Calculated properties

## InGaPSb (R3m)
MACE-MPA-0 (machine-learned potential) results
V/N: 28.7 Å³/atom

## CdTe, (110) face, 4.7 Å film
DFT-HSE06 results
calculated electronic band gap: 2.69 eV
expt.: bulk CdTe (F-43m): band gap = 1.45 eV (bulk)